Computed values

interstitial H near the interfaces of HfO₂ over SiO₂ on Si(001), d = 1.4 Å into a-SiO₂ from interface #1, Si(001) (upper face)/SiO₂, CN = 2 (to Si) for q = +1, CN = 1 (to Si) for q = -1 by r²SCAN (remark: one site in one model; shallow levels aren't counted; its rebonding leaves an atom further out short of a bond; its depth differs with its charge) → thermodynamically stable charge state with the Fermi level at the Si valence band maximum 1 e, stable charge state at the Si CBM -1 e